DFT results

Within DFT-r2SCAN, Pb₃HgGd₂ [Cmmm] is found to have a gadolinium 5d density of states at the Fermi energy per eV per gadolinium atom of 0.60, a gadolinium 4f density of states at the Fermi energy per eV per gadolinium atom of 0.058, a mercury 5d density of states at the Fermi energy per eV per mercury atom of 0.020, a lead 6s density of states at the Fermi energy per eV per lead atom of 0.033 and a lead 6p density of states at the Fermi energy per eV per lead atom of 0.38.
Within r2SCAN+U+rVV10, Co₂AgCsCl₆ [C2/c] is found to have a Co-site V_zz of 0.51 ×10²¹ V/m², an EFG asymmetry (Co) of 0.77, an absolute value of eQV_zz/h at the cobalt nucleus of 5.14 MHz and a highest Co NQR frequency of 1.03 MHz.
ZnAgY₃ [Cmcm] was studied in DFT-r2SCAN, where its closest Y–Ag contact distance equals 3.09 angstrom and its closest Y–Zn contact distance equals 3.09 angstrom.
Within r2SCAN shifted to the HSE06 gap, LuFrF₄ [C2/c] is found to have a n_∞ of 1.47, an electronic dielectric constant of 2.17, a real part of the complex refractive index at 589 nm of 1.48, a double refraction at long wavelengths of 0.021, a birefringence Δn at 589 nm of 0.022 and a reciprocal dispersive power of 89.
PtNi₂Zr [Cmcm] was studied in DFT-r2SCAN, where its zirconium 4d density of states at the Fermi energy per eV per zirconium atom equals 0.13, its nickel 3d density of states at the Fermi energy per eV per nickel atom equals 0.28 and its platinum 5d density of states at the Fermi energy per eV per platinum atom equals 0.12.
FeCd₂Na₃O₆ [C2/m] was studied in r2SCAN+U, where its Θ_CW equals -3.1 K.
TaAg₃Se₄ [P4̄3m] was studied in DFT-HSE06, where its computed minimum vertical gap between the valence and conduction bands equals 2.93 eV, its computed fundamental gap including spin–orbit effects equals 2.45 eV and its computed minimum direct band gap with spin-orbit coupling equals 2.90 eV.
Within DFT-r2SCAN, Ga₄RhNi₃Y₂ [P4̄m2] is found to have a volume-normalized absorption cross section of a small nanosphere in water (400–700 nm) of 22 μm²/μm³ and a volume-normalized absorption cross section of a small nanosphere in water (700–1350 nm) of 5.5 μm²/μm³.
BiCaSbO₆ [P3̄1c] was studied in r2SCAN shifted to the HSE06 gap, where its refractive index for 589 nm light polarised normal to the c axis equals 2.02 and its c-axis refractive index at 589 nm equals 1.92.
ThTl [Pbcm] was studied in DFT-r2SCAN, where its ε_2^inter(0.5 eV) equals 67, its ε_2^inter(0.75 eV) equals 51, its ε_2^inter(1 eV) equals 44, its ε_2^inter(1.25 eV) equals 37, its ε_2^inter(1.5 eV) equals 36 and its ε_2^inter(2 eV) equals 25.
Ga₄RuSc₅ [P4/mmm] was studied in DFT-r2SCAN, where its ρλ figure of merit along the worst transport axis equals 23.8 ×10⁻¹⁶ Ω m².
Zn₂ScSi₂ [C2/m] was studied in DFT-r2SCAN, where its scandium 3d density of states at the Fermi energy per eV per scandium atom equals 0.49, its zinc 3d density of states at the Fermi energy per eV per zinc atom equals 0.009 and its silicon 3p density of states at the Fermi energy per eV per silicon atom equals 0.20.